C4H12Cl3CuN2 (C2/c) | HSE06 hybrid DFT | calculated band gap 4.71 eV
TiMo5 (Cmmm) | r2SCAN meta-GGA | states at the Fermi level 0.55 per eV per atom